First-principles data

G₀W₀@HSE06 with spin-orbit coupling run on SnGa₄Sb₂Se (I4̄2m) finished: signed inversion gap at the G0W0 level (negative when bands are inverted) = 0.65 eV, classification margin from one-shot GW = 0.65 eV
G₀W₀@HSE06 with spin-orbit coupling run on Sn₃Bi₂Te₆ (R3̄m) finished: signed inversion gap at the G0W0 level (negative when bands are inverted) = 0.05 eV, classification margin from one-shot GW = 0.05 eV
G₀W₀@HSE06 with spin-orbit coupling run on Pb₄AuRb₃ (Pmmn) finished: signed inversion gap at the G0W0 level (negative when bands are inverted) = 1.03 eV, classification margin from one-shot GW = 1.03 eV
G₀W₀@HSE06 with spin-orbit coupling run on zinc-blende InAs (F-43m) finished: signed inversion gap at the G0W0 level (negative when bands are inverted) = 0.39 eV, classification margin from one-shot GW = 0.39 eV
G₀W₀@HSE06 with spin-orbit coupling run on Bi₂SeS₂ (R3̄m) finished: signed inversion gap at the G0W0 level (negative when bands are inverted) = 0.71 eV, classification margin from one-shot GW = 0.71 eV